Within r2SCAN+rVV10, C6H4Ag2N2O5 (space group P21/c) is found to have an occupation n_4d per Ag atom of 9.9, a centre of gravity of the occupied Ag 4d states with respect to the top of the valence band of -2.04 eV, an occupation n_2p per C atom of 2.1, a centre of gravity of the occupied C 2p states with respect to the top of the valence band of -6.43 eV, an occupation n_2p per O atom of 4.8 and a centre of gravity of the occupied O 2p states with respect to the top of the valence band of -4.33 eV.
Within r²SCAN, RuAl$_2$ (space group I4/mmm) is found to have an E$_f$ of -0.75 eV/atom.
Within r2SCAN shifted to the HSE06 gap, Tl$_3$Zn$_2$F$_7$ (space group I4/mmm) is found to have an energy at which direct absorption first reaches 1 per micrometre of 4.84 eV, a calculated absorption threshold measured from the band-gap energy of 0.02 eV, an energy at which direct absorption first reaches 10 per micrometre of 5.00 eV, an α$_{direct}$ at λ = 589 nm of 0.00 per μm and a theoretical maximum power conversion efficiency of a 0.5 μm thick solar cell from direct absorption of 0.0 %.
C$_4$H$_{12}$Cl$_9$NW$_3$ (space group P$\bar{3}$m1) was studied in HSE, where its maximum absolute local magnetic moment on W (atomic-sphere integration) equals 0.65 Bohr magnetons.
AgPbMnBr$_6$ (space group P312) was studied in r2SCAN+U+rVV10, where its net magnetization equals 0.45 μB/atom.
TlSrTiCl$_6$ (space group Cc) was studied in HSE, where its calculated VBM–CBM gap equals 2.62 eV.
MgRh$_2$PtB (space group P4/mmm) was studied in r²SCAN, where its V/N equals 13.8 Å³ per atom.
Within r²SCAN, Ba2Si3 (space group Cmcm) is found to have a ρλ along the worst axis of 146 ×10⁻¹⁶ Ω m².